r2SCAN+D3(BJ)-ATM+SOC predicts that MgScCu4 intermetallic (F-43m) has a density of electronic states g(E) within roughly 0.4 eV on either side of the Fermi level of 0.477 states/eV per atom.
HSE06 predicts that NbTi3Sb2P2 (P3m1) (+3% uniaxial strain along [0001], other dimensions held) has a computed band gap E_g of 0.00 eV.
PET-OMat-S (machine-learned potential) gives MgRuAl intermetallic (Pmmm) (remark: without LO-TO splitting) a top zone-centre optical mode of 386 cm⁻¹.
PBEsol gives MoSiGe (P3_212) (under 9 GPa) a volume per atom of 13.4 Å^3/atom.